Calculated properties

densified a-SiO2, one NO molecule, at one cell's lowest site, centred 2.82 Å from the nearest atom of the undisturbed glass, closest contact N to O 2.65 Å, at rest by r2SCAN+rVV10 (remark: the glass is a bond-switching model; the search can miss sites where the gas takes an electron or reacts) -> net Bader charge on the molecule -0.04 e, proportion of the isolated molecule's spin that remains localised on it 0.97, guest molecule bond length 1.165 Å, displacement of the most displaced atom of the amorphous host 0.11 Å, deformation energy of the glass 0.04 eV
hydrogenated amorphous silicon carbide (a-SiC:H, 42 at.% H, Si40C44H60 cell), one CO2 molecule, at one cell's lowest site, centred 2.87 Å from the nearest atom of the undisturbed glass, closest contact O to H 2.44 Å, at rest by r2SCAN+rVV10 (remark: the glass is a bond-switching model; for the intact gas, which may also react with the glass) -> net Bader charge on the molecule -0.03 e, greatest distance between bonded atoms of the molecule 1.170 Å, displacement of the most displaced atom of the amorphous host 0.19 Å, deformation energy of the glass 0.01 eV